Computed values

- B₄As₃P (P6₃mc): RPA@r²SCAN energy of mixing ΔE_mix (reference states: BP and BAs, both in space group P63mc) 7.747 meV per atom